crystal  symmetry  method  remark  ΔH_mix relative to GaN (Fm-3m) and TiN (Fm-3m) [meV per atom]
TiGaN2  No. 123  PET-OMAD-S (machine-learned potential)  doubtful: the cell and its end members may not have kept one structure  142.9